DFT results

According to r2SCAN on HSE06 geometries, a technetium atom occupying a titanium lattice site (Tc_Ti) in rutile (TiO2) (charge +2, spin 1/2, about C2 symmetry, nucleus: Ti with 6 O at 1.93 to 2.07 Å, 3.63 Å from the atom with the most spin, mean of 4 alike) (remark: hardly checked against measurements for such a metal; in a test radical the isotropic part was over 25% off the all-electron value) has an isotropic part of the ⁴⁷Ti hyperfine tensor of -3.57 MHz and a dipolar hyperfine constant T for ⁴⁷Ti (A∥ = a_iso + 2T) of -0.43 MHz.
At the r2SCAN on HSE06 geometries level, the titanium–vacancy complex (Ti_Mg–V_O) in MgO (charge 0, spin 1, about C4v symmetry, nucleus: Ti with 5 O at 2.14 to 2.27 Å, part of the defect and with the most spin) (remark: transition-metal guests' couplings missed their lab check; much of the isotropic part may be the PAW potential's error; the orbital term is left out, and may be large; in a test radical the isotropic part was over 25% off the all-electron value) shows an isotropic part of the ⁴⁷Ti hyperfine tensor of -1.29 MHz.
At the HSE level, the titanium–vacancy complex (Ti_Hf–V_Si) in hafnon (HfSiO4) (charge -1, spin 1/2, about C2v symmetry, nucleus: Ti with 6 O at 1.75 to 2.37 Å, part of the defect, 3.43 Å from the atom with the most spin) (remark: transition-metal guests' couplings missed their lab check) shows an isotropic part of the ⁴⁷Ti hyperfine tensor of 0.02 MHz and a dipolar hyperfine constant T for ⁴⁷Ti (A∥ = a_iso + 2T) of -0.08 MHz.
At the HSE level, interstitial Ti in zinc-blende GaAs (F-43m) (charge +1, spin 3/2, about Td symmetry, nucleus: Ti with 4 Ga at 2.63 Å and 6 As at 2.85 Å, part of the defect and with the most spin) (remark: transition-metal guests' couplings missed their lab check; much of the isotropic part may be the PAW potential's error; the orbital term is left out, and may be large) shows an isotropic part of the ⁴⁷Ti hyperfine tensor of 21.3 MHz.
According to DD-PBE0 on HSE06 geometries, the oxygen–titanium complex (O_C–Ti_Si) in 4H-SiC (4H polytype, charge -1, spin 1/2, on the hexagonal site of C and the quasi-cubic site of Si, about Cs symmetry, nucleus: Ti with 1 O at 2.04 Å, 3 C at 2.07 to 2.30 Å and 1 Si at 2.61 Å, part of the defect and with the most spin) (remark: transition-metal guests' couplings missed their lab check; much of the isotropic part may be the PAW potential's error; the orbital term is left out, and may be large) has an isotropic part of the ⁴⁷Ti hyperfine tensor of 20.3 MHz.
According to HSE, the titanium–zirconium complex (Ti_Al–Zr_Al) in AlN (charge +1, spin 1/2, about Cs symmetry, nucleus: Ti with 4 N at 1.94 to 2.07 Å, part of the defect and with the most spin) (remark: transition-metal guests' couplings missed their lab check; much of the isotropic part may be the PAW potential's error; the orbital term is left out, and may be large) has an isotropic part of the ⁴⁷Ti hyperfine tensor of 35.7 MHz.
According to HSE, Si on Ga's site next to Ti on Ga's site in beta-Ga2O3 (C2/m) (charge +1, spin 1/2, on the Ga site with 4 O at a mean 1.84 Å and the Ga site with 6 O at a mean 2.00 Å, about Cs symmetry, nucleus: Ti with 6 O at 1.96 to 2.14 Å, part of the defect and with the most spin) (remark: transition-metal guests' couplings missed their lab check; much of the isotropic part may be the PAW potential's error; the orbital term is left out, and may be large) has an isotropic part of the ⁴⁷Ti hyperfine tensor of 39.4 MHz.
At the DD-PBE0 on HSE06 geometries level, the titanium interstitial (Ti_i) in Ge (at the measured lattice, charge +1, spin 3/2, about Td symmetry, nucleus: Ti with 10 Ge at 2.57 to 2.88 Å, part of the defect and with the most spin) (remark: transition-metal guests' couplings missed their lab check; much of the isotropic part may be the PAW potential's error; the orbital term is left out, and may be large) shows an isotropic part of the ⁴⁷Ti hyperfine tensor of 13.0 MHz.
According to PBEsol on HSE06 geometries, a nickel atom occupying a titanium lattice site (Ni_Ti) in antiferrodistortive TiSrO3 (charge -1, spin 1/2, about C1 symmetry, nucleus: Ti with 6 O at 1.84 to 2.04 Å, 3.88 Å from the atom with the most spin, mean of 2 alike) (remark: hardly checked against measurements for such a metal; some of the distortion may be the host's own) has an isotropic part of the ⁴⁷Ti hyperfine tensor of -8.93 MHz and a dipolar hyperfine constant T for ⁴⁷Ti (A∥ = a_iso + 2T) of -1.47 MHz.